r²SCAN+rVV10 with HSE06 band edges gives trigonal BeF<sub>2</sub>(10-10) deposited on monoclinic ZnV<sub>2</sub>O<sub>6</sub>(001), lattice match 2 a hole barrier from BeF<sub>2</sub> into ZnV<sub>2</sub>O<sub>6</sub> of -3.22 eV and an electron barrier from ZnV<sub>2</sub>O<sub>6</sub> into BeF<sub>2</sub> of 4.26 eV.